First-principles data

- reaction of F⁻ with the Si(SiH3)3–Br cluster model of halogen-etched Si that breaks the Si–Br bond in water, microsolvated by 3 extra waters, 1 mol/L etchant, associative route: ωB97M-V/C-PCM//B3LYP-D4 (remark: this method missed its lab check; the change with temperature is unreliable; rough, as its top isn't a saddle) common logarithm of the transition-state theory (TST) rate per bond per second in 1 molar etchant at 80 °C 4.7
- Rh (rhodium) (space group Fm-3m, No. 225), interstitial C paired with Al substituting for Rh, supercell of 108 sites, pair distance 3.36 Å, 3 shared host neighbours, C with 6 neighbouring Rh: PBEsol on rescaled r²SCAN geometries (remark: not checked against measurements) binding energy (positive for attraction) 0.123 eV
- polar orthorhombic (Pca21) Hf0.5Zr0.5O2 with Ce on 6.25% of the cation sites, (001) film at 0% biaxial strain, one quasi-random Hf15Zr15Ce2O64 cell, lowest unconstrained path found for polarization reversal in 32 formula units: r²SCAN+rVV10 (remark: not checked against measurements) ferroelectric switching barrier 38.8 meV per formula unit
- gas-phase reaction Cu(acac)(PMe3) → Cu(acac) + PMe3, acac: acetylacetonato: ωB97M-V//PBE0-D3(BJ) (remark: this method missed its lab check) BDE_298 165.5 kJ mol⁻¹, ΔGr at 298 K and 1 bar 122 kJ mol⁻¹, ΔGr at 500 K and 1 bar 90 kJ mol⁻¹, ΔGr at 700 K and 1 bar 58 kJ mol⁻¹
- cubic zinc selenide, Cu dopant on a Zn site, chemical potentials referenced to the elemental phases: rev-vdW-DF2 with HSE06 band edges (remark: not checked against measurements) defect formation energy at mid-gap 1.33 eV, preferred defect charge q with the electron chemical potential at mid-gap -1 e
- B in place of one Si atom in the top plane of the Si-terminated C49-TiSi2(021) surface, axes a < c < b: rev-vdW-DF2 (remark: the real surface would probably be partly covered by its own adatoms) B height above the topmost atoms of the clean surface -0.50 Å, Δr(B) relative to the lattice site 0.52 Å, B–Si NN distance 1.95 Å, B–Ti NN distance 2.29 Å, partial charge on B from Bader analysis -1.36 e, maximum host-atom displacement Δr_max 0.13 Å
- zinc-blende gallium arsenide (space group F-43m, No. 216), As-on-Ga antisite defect, total magnetic moment 0 μB for q = +2 and 1 μB for q = +1: DD-r²SCAN (+1/+2) charge transition level above the VBM 0.41 eV, (+1/+2) charge transition level below the CBM 0.93 eV
- HfO2 on (0001) GaN, model's 10 Hf atoms bonded to six O in the amorphous HfO2 in a stack: PBEsol on HSE06 geometries (remark: atoms' shifts narrowly missed their lab check; one small model of the interface; the frozen core made Hf's shifts 21% too large in test molecules) ⟨ΔEB⟩ of Hf 4f (initial state, zero at the mean line inside the amorphous HfO2) -0.12 eV, minimum initial-state Hf 4f core-level shift relative to the mean line inside the amorphous HfO2 -0.43 eV, highest initial-state contribution to the hafnium 4f binding-energy shift relative to the mean line inside the a-HfO2 0.16 eV